bond scission of adsorbed HCN that gives CH* and N* on ruthenium (101̄1) by RPBE//rev-vdW-DF2 (remark: not checked against measurements) -> ΔE_r (each adsorbed species calculated separately) -1.10 eV
the reaction CH3CHO* + O* → CH3CO* + OH* on W(110) by optB88-vdW//rev-vdW-DF2 (remark: not checked against measurements) -> ΔE_r (each adsorbed species calculated separately) 0.61 eV